Mo2Rh3 in P-3m1 by vdW-DF-C09 → density of states within about 0.2 eV of the Fermi level 1.345 states/eV per atom
tetragonal GaZn<sub>2</sub> in I4/mmm by PBE+D3 (remark: doubtful: the k-mesh, or the interpolation on it, may be too coarse) → density of states within about 0.2 eV of the Fermi level 0.263 states/eV per atom
Ta3Al5 in Pmmm, +2.4% biaxial strain in the (010) plane by GGA-PBE → density of states within about 0.2 eV of the Fermi level 0.468 states/eV per atom, energy relative to the unstrained cell 11.78 meV/atom, mean in-plane stress, positive in tension 4.838 GPa
hcp Tm, -3% uniaxial deformation along [11-20], cell otherwise fixed by GGA-PBE → density of states within about 0.2 eV of the Fermi level 10.92 states/eV per atom, mean Fermi velocity 0.353 10⁵ m/s, spin polarisation near the Fermi level -91.63 %, largest spin moment on one atom 1.214 μB [observed: unstrained Tm (hexagonal, P63/mmc): ordered moment 7 μB (for Tm, neutron diffraction)]